Calculated properties

transition-state theory on rev-vdW-DF2//r2SCAN+rVV10 (no better than guessing on published processes) predicts that the initial uptake of (1,3-cyclohexadiene)(p-cymene)ruthenium after the inhibitor (dimethylamino)trimethylsilane (100 Pa; a full layer wherever it stays) on Ru(0001) (bare) versus SiOCH, represented by methylated amorphous SiO2 with 2.8 Si–CH3 and 1.4 OH per nm² (P_prec = 10 Pa) (remark: this method missed its lab check on sticking probabilities; first steps on ideal surfaces, not a film's selectivity; one patch of a glass that a learned potential made; the limits are for a further step that takes 1 s or no time; the slab may have a lower form; this approach missed its lab check on selectivity; uptake on Ru(0001) is rough; uptake on SiOCH is rough) has a lower limit of log10 of the uptake rate on Ru(0001) over that on SiOCH (250 °C) of 1.3, a lower limit of log10 of the uptake rate on Ru(0001) over that on SiOCH (350 °C) of 1.2, a upper limit of log10 of the uptake rate on Ru(0001) over that on SiOCH (250 °C) of 3.0 and a upper limit of log10 of the uptake rate on Ru(0001) over that on SiOCH (350 °C) of 4.7.